Computed values

1. anatase TiO2 supercell of 8 formula units with 1 Gd and 1 Ta substituting for Ti, lowest-energy config. found, stress σ = 0, s.g. P1: PBEsol (remark: not checked against measurements) lowest non-acoustic phonon frequency at the gamma point (24-atom cell, LO-TO splitting omitted) 45 cm^-1, maximum optical phonon frequency at Γ (24-atom cell, LO–TO splitting neglected) 908 cm^-1
2. reaction of [Pt(H2O)4]²⁺ with C3H4N2 in water to give [Pt(C3H4N2)(H2O)3]²⁺ and H2O, ligand, in any protonation state: imidazole: ωB97M-V/SMD//B3LYP-D4 with 12 explicit outer waters (remark: this method missed its lab check; the method's mean absolute error on like measurements is 1.8 log units) log K for binding at 25 °C 11.2, ΔrG° at 25 °C -64.2 kJ mol⁻¹